{"compound": "clean W(110) surface", "system": "C atom (bonded to 2 H and 2 C; one of 2 alike) of intact adsorbed trimethyl(pyrrolidino)silane, coverage 0.88 × 10¹⁴ cm⁻²", "method": "r2SCAN on r2SCAN+rVV10 geometries", "Bader atomic charge q(C) in the electronic ground state [e]": 0.00, "C Bader charge (core-hole state, incl. hole charge) [e]": -1.09, "number of electrons gained by the adsorbate on core-hole formation from Bader analysis, which overestimates the charge transfer": 0.43, "spread of initial-state C 1s binding-energy shifts over like sites (maximum minus minimum) [eV]": 0.06}
{"compound": "bare Au(111) surface", "system": "ordered monolayer of the carboxylic acid C8H8O2 (R-COOH → RCOO* + ½ H2, R = benzyl)", "method": "r2SCAN+rVV10 on rev-vdW-DF2 geometries", "remark": "this kind of calculation missed its lab check; without the herringbone reconstruction", "surface density that minimises the energy per adsorbed molecule (3.43, 3.92 and 4.58 compared) [molecules/nm²]": 3.43}
{"compound": "[TeF4(OH)]⁻ dissolved in water", "system": "singlet, square-pyramidal", "method": "ωB97M-V/SMD//B3LYP-D4 with 12 explicit outer waters", "total intrinsic atomic orbital (IAO) charge on the outer waters [e]": -0.17}
{"compound": "monoclinic HfO2", "space_group": "P21/c", "system": "Y on Hf's site next to interstitial F, charge -2, atom: F with 2 Hf at 2.18 to 2.26 Å, 7 O at 2.32 to 2.78 Å and 1 Y at 2.43 Å, part of the defect", "method": "PBEsol ΔSCF on r2SCAN geometries", "remark": "such values missed their lab check, which had only other elements", "ΔE_B(F 1s) relative to F_O (q = +1) [eV]": -2.15}
{"compound": "reaction H2O* → OH* + H* on Si-terminated IrSi(011) (axes b < a < c) precovered with 15.3 Si per nm²", "system": "surface cell area 1.57 nm²", "method": "rev-vdW-DF2", "remark": "this method missed its lab check on clean surfaces' barriers; the layer is metastable", "TS energy vs. gas-phase reactant [eV]": -0.24, "ΔΔE_TS (covered − clean, each vs. gas phase) [eV]": 0.27}
{"compound": "reactant complex of the gas-phase reaction Ru(C2H5)Cp(CO)2 + Si(OH)2(OSiH3)2 → Ru(OSi(OH)(OSiH3)2)Cp(CO)2 + C2H6", "system": "singlet; second reactant: a molecular model of a geminal silanol; surface modeled: silica", "method": "PW6B95-D3(BJ)//ωB97X-D3(BJ)", "remark": "not checked against measurements", "H − H(separated reactants) at 298 K [kJ/mol]": -28.8}
{"compound": "amorphous In-Ga mixed oxide with a molar In-to-Ga ratio of 2:1", "system": "In atom (with a share of the trapped electrons; neighbours O at 2.14, 2.19, 2.30, 2.31 and 2.33 Å; nearest metal Ga at 2.73 Å; 1.95 Å from the defect) at an O vacancy holding one H (charge -1; as H on metal; the missing O was bonded to 2 In and 1 Ga; nearest metals Ga at 1.6 Å, In at 1.9 Å, In at 2.4 Å, In at 3.1 Å and Ga at 3.1 Å)", "method": "r²SCAN", "remark": "a learned potential made the glass; metals trap two of the electrons, and in HSE06 such forms are almost never as stable as charge +1", "defect-induced increase in the s-electron population of the atom's sphere": 0.08}
{"compound": "AlN", "system": "substitutional Mg on the Al site neighboring substitutional Be on the Al site, charge 0, spin 1, about C1 symmetry, nucleus: N with 3 Al at 1.88 to 1.89 Å, with the most spin", "method": "r2SCAN on HSE06 geometries", "remark": "in a test radical the isotropic part was over 25% off the all-electron value", "isotropic part of the nitrogen-14 hyperfine tensor [MHz]": 21.2, "¹⁴N anisotropic hyperfine constant b (A∥ = a + 2b) [MHz]": 17.2}
{"compound": "SiO2-covered Si(001)", "system": "Si atom (bonded to 3 Si at 2.34 to 2.39 Å and 1 P at 2.35 Å; bonded to the added P; 2.4 Å into the Si from the interface) at P on Si's site with added H (charge +2; 2.7 Å into the Si from the interface) in a stack", "method": "HSE", "remark": "one small model of the interface", "ground-state IAO charge of Si [e]": 0.02}
{"compound": "amorphous In-Zn mixed oxide with a molar In-to-Zn ratio of 5:1", "system": "O atom (bonded to 4 In; 3.39 Å from the defect) at an O vacancy (charge +2; the missing O was bonded to 3 In and 1 Zn; nearest metals Zn at 2.1 Å, In at 2.4 Å, In at 2.5 Å, In at 2.6 Å and In at 3.1 Å)", "method": "r²SCAN", "remark": "not checked against measurements; a learned potential made the glass; without the cell's charged background, about 0.2 eV higher per unit of positive charge; with the core hole its sign may differ", "O 1s binding energy shift in the initial-state approximation, relative to the O mean in the pristine film [eV]": 0.27, "O 1s binding energy shift in the initial-state approximation, relative to the same atom without the defect [eV]": 0.08}
{"compound": "MFM capacitor at V = 0 (film: Pca21 ZrO2 (001), both electrodes: TiN (111) with Ti termination)", "system": "8 cation planes thick, rock-salt TiN strained to fit the film, abrupt single-domain model, polarization counted from cubic fluorite, with 1/2 O added and 1/2 H added for each outermost cation at its top interface, polarized toward the top interface", "method": "RPBE on r2SCAN+rVV10 geometries", "remark": "the same calculation in HSE06 missed its lab check", "electron injection barrier at the electrode from which the polarization points away [eV]": 0.75, "Φ_n (P pointing toward the interface) [eV]": 0.61, "E_F − E_V at the interface that the polarisation points away from [eV]": 3.24, "hole barrier height for polarization directed toward the interface [eV]": 3.38}
{"compound": "bixbyite Y2O3", "system": "substitutional N on the O site neighboring substitutional N on the O site, charge +2, spin 1, about C2 symmetry, nucleus: Y with 5 O at 2.17 to 2.28 Å and 1 N at 2.56 Å, 2.56 Å from the atom with the most spin, mean of 4 alike", "method": "r2SCAN on HSE06 geometries", "∫(ρ↑ − ρ↓) dV over the atom's Voronoi cell [electrons]": 0.027}
{"compound": "c-In2O3", "system": "substitutional Ga on the In site neighboring substitutional Al on the In site, charge +1, spin 1/2, on the In site with 6 O at a mean 2.18 Å and the In site with 6 O at a mean 2.19 Å, about C1 symmetry, nucleus: In with 6 O at 2.09 to 2.36 Å, 4.77 Å from the atom with the most spin", "method": "HSE", "C_Q(¹¹⁵In) [MHz]": -217, "quadrupole asymmetry parameter": 0.37, "∫(ρ↑ − ρ↓) dV over the atom's Voronoi cell [electrons]": 0.001, "s contribution to the site's PAW-sphere spin magnetisation [electrons]": -0.002, "atomic d spin population ρ_d (PAW sphere) [electrons]": 0.002}
{"compound": "elementary step MoF2(ads) + H(ads) → MoF(ads) + HF(ads) on tetragonal MoSi2(110) (Mo/Si termination)", "method": "RPBE//rev-vdW-DF2", "remark": "the saddle is only one stage's, and another may be higher; DFT didn't follow the whole path", "activation energy relative to the separately adsorbed reactants [eV]": 0.96}
{"compound": "aqueous Sn-O scission with HCl as the etching species (Sn(OH)-OSnOH cluster for SnO)", "system": "pathway with the new ligand coordinating to the metal first, 3 additional explicit waters, preformed etchant complex at 1 mol/L", "method": "ωB97M-V/SMD//B3LYP-D4", "remark": "this method missed its lab check; the change with temperature is unreliable; rough, as its top isn't a saddle; the metal has fewer neighbors than in many solids, so may react far more easily than its film; the metal may hold too few waters; ωB97M-V's barriers on metals are below measured ones; forms with a further bridge, which can be much lower, were left out", "Δ‡G at 80 °C (greatest increase from the reactants or any preceding local minimum) [kJ/mol]": 21.2, "per-bond log10 TST rate (rate in s⁻¹) for 1 M preassociated etchant at T = 80 °C": 9.7}
{"compound": "single Pd adatom at an A step (with a square microfacet) of Hf(0001)", "method": "GGA-PBEsol", "energy change on moving from the terrace to the foot of the step [eV]": -0.500}